First-principles data

According to Stillinger-Weber (force field), Cd2Zn3S2Se3 in R3m has a volume of 23.5 Å³/atom.